AgMnO2 (No. 12), under biaxial strain of +2% in the (100) plane / GGA-PBEsol (remark: not the ground state; without LO-TO splitting) / highest optical phonon frequency at Γ: 557 cm-1
SiH3Br (Cmc21), at 4 GPa / PBEsol+D3 (remark: without LO-TO splitting) / highest optical phonon frequency at Γ: 2278 cm-1
Ta2Nb2GeSi (No. 99) / r²SCAN (remark: without LO-TO splitting) / highest optical phonon frequency at Γ: 399 cm-1
NiAlGa (No. 38), keeping the NiZnGa lattice / PET-OMat-S (machine-learned potential) (remark: without LO-TO splitting) / highest optical phonon frequency at Γ: 374 cm-1